Compound  Space group  Case  Functional  Remark  Result
sapphire (aluminum(III) oxide)  -  chlorine–chlorine defect pair (Cl_O–Cl_O), charge +1, spin 1/2, about C1 symmetry, nucleus: O with 4 Al at 1.80 to 2.01 Å, 1.8 Å from the atom with the most spin  DFT-HSE06  this charge is never the stable one  principal component of A(¹⁷O) with the smallest absolute value -52.8 MHz; principal component of A(¹⁷O) with the second-largest magnitude -53.1 MHz; principal component of A(¹⁷O) with the largest absolute value -68.9 MHz; A_iso^core(¹⁷O) 2.98 MHz
In replacing Hf near the interface of an amorphous HfO2 layer on amorphous In3GaZn2O8  -  within a-HfO2, 2.1 Å beyond interface 1, first shell of 8 O  DFT-HSE06  one site in one model; a metastable level; involves a charge at which the stack's own anions bond to each other; this method missed its lab check; includes rebonding  mass-weighted structural difference between the equilibrium geometries in charge states +1 and 0 11.6 amu^½ Å
wurtzite GaN  P63mc  Mn on Ga's site next to Sc on Ga's site, charge +2, spin 1, about Cs symmetry, nucleus: Ga with 4 N at 1.92 to 2.04 Å, 3.2 Å from the atom with the most spin, mean of 2 alike  DFT-HSE06  the isotropic part lacks core polarization  smallest-magnitude principal value of the ⁶⁹Ga hyperfine tensor 23.5 MHz; ⁶⁹Ga A-tensor eigenvalue of intermediate magnitude 23.8 MHz; ⁶⁹Ga principal hyperfine coupling constant (largest in magnitude) 29.0 MHz
Si2H6 adsorbate on a bare hexagonal La2O3(0001) slab  -  non-dissociative adsorption, θ = 0.83 nm⁻²  r²SCAN+rVV10  not checked against measurements; at best metastable, as a reacted form is lower in r2SCAN+rVV10  E_ad (negative values indicate attraction to the surface) -0.72 eV
an extra Ni atom in silicon-rich hydrogenated amorphous silicon nitride (SiN:H) with 13% H  -  charge 0, mean over cells' lowest sites  PBEsol on r²SCAN geometries  not checked against measurements; the glass is a bond-switching model; the glass settled further in some cells  heat of solution relative to bulk Ni 0.55 eV; solution energy relative to an isolated Ni atom -4.91 eV
the aqueous cleavage of the Si-O bond of Si(OH)2F-OSi(OH)3 (a cluster model of SiO2) by HF2⁻  -  1 further explicit water, etchant at 1 mol/L, associative path  ωB97M-V/SMD//B3LYP-D4  this method missed its lab check; with so few waters the barrier may be far off  gas-phase electronic component of the free-energy barrier at 25 °C 68.7 kJ mol⁻¹; contribution of implicit solvation to the free energy of activation at 25 °C -29.6 kJ mol⁻¹; zero-point component ΔE_ZPE of the Gibbs activation energy at 25 °C -2.2 kJ mol⁻¹; thermal enthalpy term ΔH‡_therm of the Gibbs energy of activation at 25 °C -1.5 kJ mol⁻¹; −TΔ‡S (25 °C) 2.7 kJ mol⁻¹
Ni(CH2CHCH2)2 adsorbed on the CH2CHCH2-precovered (1.7 nm⁻²), Ni/Si-terminated NiSi(111) surface  -  surface cell area 1.16 nm²  r²SCAN+rVV10//rev-vdW-DF2  the same calculation in rev-vdW-DF2 missed its lab check on clean surfaces; the layer rearranges into a higher form than its reference, and a lower one may exist; it binds differently on the clean surface  ΔΔE_ads vs. clean surface (positive = weaker binding) 1.19 eV
6-cation-layer rutile (P42/mnm) GeO2(101) slab in vacuum  -  2×1 supercell, 2 NH3 adsorbed on each surface per 46 Å² cell  one-shot HSE06 on r²SCAN+rVV10 orbitals and geometries  this method missed its lab check; sensitive to the arrangement of H; the k-mesh can miss a band edge  average bulk-referenced IP of the two surfaces 6.71 eV
H-covered InN(000-1)  -  reaction SiH2(g) + H* → SiH3* (insertion in a surface bond) at a surface N atom, H on three top atoms in four, 1.30 nm² cell  transition-state theory on r²SCAN+rVV10  not checked against measurements; a higher saddle may lie on the way; a lower path may exist  log10 of the rate constant in s⁻¹ from the adsorbed state at 400 °C -12.1; log10 of the rate constant in s⁻¹ from the adsorbed state at 550 °C -7.4; log10 of the rate constant in s⁻¹ from the adsorbed state at 700 °C -4.1
o-hafnium(IV) oxide  Pca2_1  zirconium–zirconium defect pair (Zr_Hf–Zr_Hf), charge -1, spin 1/2, about C1 symmetry, nucleus: O with 2 Hf at 2.01 to 2.08 Å and 1 Zr at 2.19 Å, 3.58 Å from the atom with the most spin  r²SCAN on HSE06 geometries  the electron may be partly the host's own  oxygen-17 quadrupole coupling constant (QCC) 1.66 MHz; site spin magnetisation (Voronoi-cell integration) 0.059 electrons
amorphous Ga-Zn oxide (Ga:Zn = 5:1)  -  O atom (neighbours Ga at 1.82 Å (which has 4 O), Ga at 1.84 Å (5 O), Ga at 2.31 Å (5 O); 3.41 Å from the defect) at an O vacancy holding one H (charge +1; as H on metal; the missing O was bonded to 3 Ga; nearest metals Ga at 1.6 Å, Ga at 1.9 Å, Ga at 2.3 Å, Ga at 3.2 Å and Ga at 3.6 Å)  HSE06 ΔSCF on r²SCAN geometries  not checked against measurements; a learned potential made the glass; includes a lasting rearrangement of the glass; without the cell's charged background, about 0.2 eV higher per unit of positive charge  O 1s core-level binding energy shift relative to the O average in the defect-free film -0.69 eV
wurtzite Al0.67Sc0.33N(0001) film sandwiched between two Mo(110) electrodes under short-circuit boundary conditions  -  8 cation planes thick, ordered alloy with zigzag chains of the rarer cation, bcc Mo strained to fit the film, single domain, with 1/3 F added for each outermost cation at its top interface, at the top electrode  RPBE on r²SCAN+rVV10 geometries  the same calculation in r2SCAN+rVV10 missed its lab check; an interface reacted; includes any change in the interface's bonding  electron barrier change ΔΦ_n upon polarization switching (away from the electrode minus toward it) -0.27 eV